Al₈PAs₇ in Pm by HSE06 → theoretical band-gap energy 2.10 eV